{"compound": "Pd8GaGe2", "space_group": "Immm", "system": "(001) surface, 11.6 Å film", "method": "PBEsol", "N(E) within ~0.2 eV of EF [states/eV per atom]": 0.449}
{"compound": "scandium gallium aluminum nitride Sc₂Ga₂AlN₅", "space_group": "C2/m, No. 12", "system": "neutral Al on the Sc site, 30-atom cell", "method": "HISS+SOC", "calculated largest gap near EF [eV]": 3.770, "calculated HOMO-LUMO gap [eV]": 3.770}
{"compound": "SrScAs", "space_group": "I4/mmm", "system": "(100) surface, 4.4 Å film", "method": "r2SCAN", "E_surf [J/m²]": 0.8}
{"compound": "lanthanum thallium carbide La₃TlC", "space_group": "Pm-3m, No. 221", "system": "neutral C monovacancy, 35-atom cell, from the pure elements", "method": "PBEsol", "E_form [eV]": -0.5}
{"compound": "Mn₄FeCo₃Al₄ intermetallic", "space_group": "I4mm, No. 107", "method": "PBEsol+DMFT", "highest long-lived on-site d-electron moment in the paramagnetic (PM) phase [μB]": 1.784, "maximum instantaneous local moment of a d shell [μB]": 2.269}
{"compound": "ScAl2", "space_group": "P6/mmm", "system": "(11-20) surface, 6.7 Å film", "method": "HSE06", "remark": "doubtful: it includes the strain energy of another functional's geometry", "E_surf [J/m²]": 1.3}
{"compound": "NaLi2Nb3Rh3In3", "space_group": "Imm2", "method": "r2SCAN", "remark": "doubtful", "average electron effective mass [mₑ]": 0.27}
{"compound": "rubidium palladium fluoride Rb₃PdF₅", "space_group": "P4/mbm, No. 127", "method": "HSE06", "calculated largest gap near EF [eV]": 4.682, "calculated HOMO-LUMO gap [eV]": 4.682}
{"compound": "Nb₂IrAl₃ intermetallic", "space_group": "P6₃/mmc, No. 194", "method": "r2SCAN", "calculated Eg [eV]": 0.0}
{"compound": "AlB2-type TaB2", "space_group": "P6/mmm", "method": "vdW-DF-cx", "N(E) within ~0.4 eV of EF [states/eV per atom]": 0.333}
{"compound": "BaPdSn intermetallic", "space_group": "P2₁3, No. 198", "method": "OFR2", "N(E) within ~0.4 eV of EF [states/eV per atom]": 0.386}
{"compound": "palladium gold tin antimonide PdAuSn₆Sb₂", "system": "thin (100)-oriented layer, about 12 Å thick (on the ordered crystal's own axes)", "method": "BEEF-vdW", "N(E) within ~0.2 eV of EF [states/eV per atom]": 0.425}